Computed values

- MnFe2Cl8 (C2/m): r2SCAN+U+rVV10 highest Γ-point phonon frequency without LO–TO splitting 426 cm⁻¹, fraction of the total IR intensity in the strongest line 24 %, band strength A of the most intense infrared absorption 390 km/mol per formula unit, ΣI_IR/V (all modes) 5.68 km/mol per Å³
- Sc₂Hf₃Ge₄ (P2₁/c, no. 14): DFT (r2SCAN) highest Γ-point phonon frequency without LO–TO splitting 243 cm⁻¹, minimum optical vibrational frequency 75 cm⁻¹, Sc vibrational wavenumber (in phase with its own images) 184.5 cm⁻¹
- LiScO2 (I41/amd): DFT (r2SCAN) highest Γ-point phonon frequency without LO–TO splitting 524 cm⁻¹, frequency of the most intense Raman mode in the 120–400 cm⁻¹ range 237 cm⁻¹, absolute Raman efficiency of the dominant line in the 120–400 cm⁻¹ window 41.4 10⁻⁹ per cm and steradian, integrated intensity of the strongest Raman peak between 120 and 400 cm⁻¹ relative to the whole spectrum 15 %, differential Raman cross-section per unit volume summed over all non-LO lines between 120 and 400 cm⁻¹ 88.0 10⁻⁹ per cm and steradian
- Pd4Cu3Al2 (P-3m1): DFT (r2SCAN) highest Γ-point phonon frequency without LO–TO splitting 288 cm⁻¹, minimum optical vibrational frequency 87 cm⁻¹, rms vibrational wavenumber 187.8 cm⁻¹